{"compound": "NiAs2O6", "space_group": "P-31m", "system": "temperature: 300", "method": "Boltzmann equation in r²SCAN+U+rVV10", "remark": "without scattering by spins", "orientation-averaged phonon thermal conductivity at 300 K calculated with vdW-corrected r²SCAN+U [W/(m K)]": 24.4, "minimum over directions of the lattice thermal conductivity κ_l at 300 K from Boltzmann transport using r2SCAN with a Hubbard U correction [W/(m K)]": 16.91, "r2SCAN+U Boltzmann-transport phonon thermal conductivity anisotropy factor (highest/lowest direction) at T = 300 K": 1.67}
{"compound": "monoclinic Na2CuAsS4", "space_group": "No. 5", "method": "DFT-r2SCAN", "calculated band gap E_g [eV]": 1.56}
{"compound": "rhombohedral Na6LiSc14As7S14(12-32) surface", "space_group": "No. 148", "method": "DFT-r2SCAN", "surface energy per unit area [J m-2]": 0.74}
{"compound": "Ba4Ca2Si6O12(CN2)3N2", "space_group": "P-1", "method": "PBE0", "static relative permittivity": 11.1}